{"formula": "amorphous InGaZnO4 generated with a cooling rate of 3 K/ps", "case": "O atom (of a hydroxyl; neighbours Zn at 2.13 Å (which has 5 O), In at 2.21 Å (5 O), In at 2.49 Å (6 O); H at 0.970 Å; 0.97 Å from the defect) at interstitial H (charge +1; as a hydroxyl; nearest metals Zn at 2.4 Å, Zn at 2.5 Å, In at 2.6 Å, In at 2.8 Å and Ga at 3.3 Å), 1 eV broadening applied, energy calibrant: measured ZnO peak", "xc": "LAK with a full core hole on r²SCAN geometries", "remark": "not checked against measurements; a learned potential made the glass", "maximum cross-section σ_max of the 1st of 2 O K-edge absorption peaks [Mb]": 1.37, "cross section at the 2nd of 2 maxima in the O K-edge NEXAFS [Mb]": 0.77}